Task: estimate the r2SCAN with semicore states result for an O atom (bonded to 1 In and 3 Zn at 1.88 to 2.12 Å) in amorphous InGaZnO4 of low density (5.53 g/cm³) (defect-free, quenched sample 2) (remark: such values missed their lab check; a learned potential made the glass).
Answer: quadrupole coupling C_Q of ¹⁷O -1.45 MHz